Calculated properties

formula; space group; case; method; remark; result
ordered GaP0.5Sb0.5; No. 26; on the lattice of Al2PSb; HSE06 hybrid DFT; -; computed band gap 0.83 eV
Cd1 O6 Te1 Ti1; No. 149; -; MACE-MPA-0 (machine-learned potential); -; lowest optical phonon at the zone centre (negative if imaginary) 82.57 cm⁻¹
B1 Ga2 La1 Ru2; No. 123; -; MS2; -; computed band gap 0.00 eV
Lu2AuZn; Pm; on the lattice of Y2AuZn; DFT (PBEsol); -; computed band gap 0.00 eV
Ag4 Hg1; No. 71; -; PET-MAD-S 1.6 (machine-learned potential); -; lowest optical phonon at the zone centre (negative if imaginary) 47.86 cm⁻¹
α-GeSe; Pnma; -0.5% uniaxial strain along [010]; r2SCAN+rVV10; -; "longest distance from Se to its first shell of neighbours 2.557 Å; mean transverse strain 0.255 %"
ordered PbSn0.5Ge0.5P2; No. 82; -; HSE06 hybrid DFT; -; electron effective mass 0.26 m_e
Cr1 Cu2 In1 O4; No. 12; -; AM05; "not the ground state; doubtful: it includes the strain energy of another functional's geometry"; formation energy -1.21 eV/atom